Computed values

r2SCAN meta-GGA predicts that Zr on ZnS(110) has an interfacial energy of -1.47 J m-2.
r2SCAN meta-GGA gives ScPt3 on GaN (0001) an interfacial energy of 1.40 J m-2.
r2SCAN meta-GGA predicts that Sc5Pb3 on Cd2SeTe (110) has an interfacial energy of -0.82 J m-2.
r2SCAN meta-GGA predicts that WRh3 on c-BN (001) has an interfacial energy of 4.52 J m-2.